Simulation summary

NbWTeS3, 2D form / PET-OMAD-S (machine-learned potential) / energy of mixing from NbWS4 and NbWTe4 as such sheets -2.841 meV/atom
NbWTe3S, 2D form / DFT-PBEsol / energy of mixing from NbWS4 and NbWTe4 as such sheets 21.74 meV/atom